crystal & symmetry & method & result & experiment \\
\hline
CoPt & No. 129 & r2SCAN meta-GGA & modulus of rigidity 92.1 GPa; elastic modulus (E) 245 GPa; Poisson coefficient 0.33; crystallographic density D$_x$ 16 g cm⁻³; bulk modulus (K) 240 GPa; universal elastic anisotropy (A$_U$) 0.84 & CoPt (P4/mmm): density = 15.5 g/cm³; CoPt (phase not stated): Young's modulus = 196.13 GPa (tempered after quenching, partly ordered) \\
Y6TiBi2 & P-62m & r2SCAN+rVV10 & bulk modulus B$_0$ 56 GPa & - \\
C$_{28}$H$_{34}$CoN$_4$O$_{12}$ & No. 2 & r2SCAN+rVV10 & paramagnetic Curie–Weiss temperature -0.37 K & - \\
TiCrMn2 & P4/mmm & r2SCAN meta-GGA & formation energy per atom -0.08 eV atom⁻¹ & - \\
MoTaW$_4$ & No. 11 & r2SCAN meta-GGA & DOS(E$_F$) 0.35 per eV per atom & - \\
Bi$_2$CaLa$_2$ & No. 127 & r2SCAN+rVV10 & L* (CIELAB colour) 69; CIELAB a* 0.00; CIE b* -2; colour coordinate C* (CIELAB) 2 & - \\
GaIrNi$_{14}$ & No. 38 & r2SCAN meta-GGA & 3d-projected electron count per Ni site in the occupied bands 8.8; mean energy of the filled nickel 3d states measured from the Fermi level -2.26 eV; 5d-projected electron count per Ir site in the occupied bands 8.1; mean energy of the filled iridium 5d states measured from the Fermi level -3.62 eV; 4s-projected electron count per Ga site in the occupied bands 1.2; mean energy of the filled gallium 4s states measured from the Fermi level -8.15 eV & - \\
InPtZn & No. 216 & r2SCAN meta-GGA & avg. Bader charge (Pt) -1.24 e; avg. Bader charge (Zn) 0.47 e; avg. Bader charge (In) 0.77 e & - \\